Computed values

r2SCAN with HSE06 band edges run on ordered Mg0.25Zn0.75Se (space group P-43m), Mg-site Pt (PtMg), ordered phase of the alloy finished: ZPL energy for electron capture by the +1 charge state = 1.69 eV, Franck–Condon shift for electron capture at charge +1 = 0.34 eV, mean phonon energy of the q → q − 1 electron-capture transition with q = +1 = 17 meV, Huang–Rhys factor S (lower bound, electron capture, q = +1) = 20.4, classical barrier for nonradiative electron capture in the +1 charge state = 1.34 eV, PL band width W(300 K) for electron capture by the +1 state = 0.32 eV
transition-state theory on rev-vdW-DF2 with r2SCAN+rVV10's prefactor run on individual aluminum adatom on the surface of monolayer 1T-HfSe2 (remark: the same calculation in r2SCAN+rVV10 missed its lab check on barriers) finished: Γ_hop per path in the easiest direction at 25 °C = 7.4e+09 s⁻¹, Γ_hop per path in the easiest direction at 100 °C = 2.5e+10 s⁻¹, Γ_hop per path in the easiest direction at 250 °C = 1e+11 s⁻¹
r2SCAN run on wurtzite GaN (space group P63mc), P on N's site next to interstitial Be, charge +2, Cs symmetry, local vibrational mode: the 6th highest of 6, in a phonon gap (remark: its lab check passed, but had no case like this) finished: harmonic ¹⁴N → ¹⁵N isotope shift for an N atom 1.70 Å from the defect Be atom = -5.5 cm-1
transition-state theory with Eckart tunneling on ωB97M-V//ωB97X-D3(BJ) run on the gas-phase ligand exchange MoO2F2 + BCl3 → MoO2ClF + BCl2F (remark: not checked against measurements) finished: log10 of the high-pressure-limit rate constant (cm³ molecule⁻¹ s⁻¹) at 100 °C = -16.3, log10 of the high-pressure-limit rate constant (cm³ molecule⁻¹ s⁻¹) at 200 °C = -15.9, log10 of the high-pressure-limit rate constant (cm³ molecule⁻¹ s⁻¹) at 300 °C = -15.6, log10 of the high-pressure-limit rate constant (cm³ molecule⁻¹ s⁻¹) at 400 °C = -15.4